Simulation summary

transition-state theory on r²SCAN+rVV10 with PBEsol's prefactor run on single magnesium adatom at a close-packed step of Nb(110) (remark: this method missed its lab check on barriers; the program warned about an electronic state; the slab's magnetism may be an artefact; only a scale, as the barrier is under 3 kT) finished: terrace site-to-site jump frequency per path at 100 °C = 1.2e+11 s⁻¹, terrace site-to-site jump frequency per path at 250 °C = 2.6e+11 s⁻¹, terrace site-to-site jump frequency per path at 400 °C = 3.9e+11 s⁻¹
transition-state theory on r²SCAN+rVV10 with PBEsol's prefactor run on a single Nb adatom at a B step (with a triangular microfacet) of Rh(111) (remark: this method missed its lab check on barriers; the adatom is metastable, as it's lower once it enters or rearranges the surface; the slab's magnetism may be an artefact) finished: terrace site-to-site jump frequency per path at 25 °C = 490000 s⁻¹, terrace site-to-site jump frequency per path at 100 °C = 1.1e+07 s⁻¹, terrace site-to-site jump frequency per path at 250 °C = 4e+08 s⁻¹, terrace site-to-site jump frequency per path at 400 °C = 2.9e+09 s⁻¹
transition-state theory on r²SCAN+rVV10 run on single iron adatom at the B-type step edge, with its triangular microfacet, on gold (111) (remark: this method missed its lab check on barriers; only a scale, as the barrier is under 3 kT) finished: terrace site-to-site jump frequency per path at 25 °C = 3.3e+11 s⁻¹, terrace site-to-site jump frequency per path at 100 °C = 5e+11 s⁻¹, terrace site-to-site jump frequency per path at 250 °C = 8.2e+11 s⁻¹, terrace site-to-site jump frequency per path at 400 °C = 1.1e+12 s⁻¹
transition-state theory on RPBE with r²SCAN+rVV10's prefactor run on a single Zn adatom at an A step (with a square microfacet) of Al(111) (remark: the same calculation in r2SCAN+rVV10 missed its lab check on barriers; only a scale, as the barrier is under 3 kT) finished: terrace site-to-site jump frequency per path at 25 °C = 3.4e+11 s⁻¹, terrace site-to-site jump frequency per path at 100 °C = 4.5e+11 s⁻¹, terrace site-to-site jump frequency per path at 250 °C = 6.4e+11 s⁻¹, terrace site-to-site jump frequency per path at 400 °C = 7.7e+11 s⁻¹